First-principles data

1. BaBi2O6 [P-31m]: mBJ mean electron mass 0.68 m_e